Computed values

Within MEAM (force field), the (001) surface of V4Pd5 [I4/mmm] (7.4 Å film) is found to have a surface energy of 2.3 J/m².
Within HSE06 hybrid DFT, substitutional bromine on the oxygen site (4-fold site) in BaSiP2O8 [C2/m, monoclinic] (sublattice concentration 1/24) is found to have a cell parameter a of 8.101 angstrom, a lattice constant b of 4.987 angstrom, a c-axis lattice parameter of 7.903 angstrom, a mean shortest interatomic distance from the doping site of 2.791 angstrom and a volume change per atom of 5.456 %.
Within SevenNet-l3i5 (machine-learned potential), TiV2Si6 [C222, orthorhombic] (remark: without LO-TO splitting) is found to have a top zone-centre optical mode of 404 cm^-1.
Within SevenNet-l3i5 (machine-learned potential), HfNb4N5 [I4/m] is found to have a K_0 of 286 GPa.